Simulation summary

formula  symmetry  system  method  result
BSe (boron monoselenide)  Fm$\bar{3}$m, cubic  -  vdW-DF3-opt2  electronic density of states near the Fermi level (within about 0.2 eV) 0.267 states/eV per atom; mean Fermi velocity ⟨v$_F$⟩ 14.30 10⁵ m/s
Ta$_2$GaC MAX phase  -  -1.2% uniaxial strain along [1-100]  HSE06  electronic density of states near the Fermi level (within about 0.2 eV) 0.294 states/eV per atom; energy relative to the unstrained structure 2.028 meV atom⁻¹; uniaxial stress (+ tensile, − compressive) -3.896 GPa
CaTiPt2In  I-4m2  -  LDA  electronic density of states near the Fermi level (within about 0.2 eV) 0.925 states/eV per atom
MoFe$_2$InN  P4/mmm, tetragonal  -  r2SCAN+rVV10  electronic density of states near the Fermi level (within about 0.2 eV) 0.517 states/eV per atom; spin polarisation of the electronic states near the Fermi level -84.40 %; maximum local spin moment 2.384 μ_B
dhcp Pd  P63/mmc  -  TM  electronic density of states near the Fermi level (within about 0.2 eV) 2.195 states/eV per atom; mean Fermi velocity ⟨v$_F$⟩ 2.343 10⁵ m/s
Y$_3$HfO  Pm$\bar{3}$m, cubic  -  HSE06  electronic density of states near the Fermi level (within about 0.2 eV) 1.046 states/eV per atom
Nb$_4$N$_5$  I4/m, tetragonal  +0.75% uniaxial strain along [100]  HSEsol  electronic density of states near the Fermi level (within about 0.2 eV) 0.152 states/eV per atom; energy relative to the unstrained structure 1.028 meV atom⁻¹; uniaxial stress (+ tensile, − compressive) 3.995 GPa
Y3TiN4  Cmmm  -  r2SCAN+rVV10  electronic density of states near the Fermi level (within about 0.2 eV) 0.202 states/eV per atom
SnMoSe4  Cm  -  r2SCAN+rVV10  electronic density of states near the Fermi level (within about 0.2 eV) 0.407 states/eV per atom
HfZrCTe  P$\bar{6}$m2, hexagonal  -  vdW-DF-C09  electronic density of states near the Fermi level (within about 0.2 eV) 0.229 states/eV per atom
MgAgAs-type ErPdSb  -  -  PBEsol  electronic density of states near the Fermi level (within about 0.2 eV) 2.794 states/eV per atom; mean Fermi velocity ⟨v$_F$⟩ 0.697 10⁵ m/s; spin polarisation of the electronic states near the Fermi level -91.47 %; maximum local spin moment 2.631 μ_B
Pt2NiCuAl2  R3m  +6.75% shear strain between [1-100] and [11-20]  PBEsol  electronic density of states near the Fermi level (within about 0.2 eV) 0.518 states/eV per atom; energy relative to the unstrained structure 0.479 meV atom⁻¹; shearing stress (τ) 0.243 GPa
Mg$_3$Au$_2$Cu  Cmmm, orthorhombic  -  LDA  electronic density of states near the Fermi level (within about 0.2 eV) 0.276 states/eV per atom
Ag$_4$Al  Cmmm, orthorhombic  -  GAM  electronic density of states near the Fermi level (within about 0.2 eV) 0.298 states/eV per atom
ordered ZrS$_{0.5}$SeTe$_{0.5}$  Cm, monoclinic  -0.5% uniaxial strain along [010]  rev-vdW-DF2  electronic density of states near the Fermi level (within about 0.2 eV) 0.129 states/eV per atom; energy relative to the unstrained structure 0.229 meV atom⁻¹; uniaxial stress (+ tensile, − compressive) -0.433 GPa
Ti$_3$GaC  Cmcm, orthorhombic  -0.8% uniaxial strain along [001]  HSE06  electronic density of states near the Fermi level (within about 0.2 eV) 0.456 states/eV per atom; energy relative to the unstrained structure 0.916 meV atom⁻¹; uniaxial stress (+ tensile, − compressive) -2.654 GPa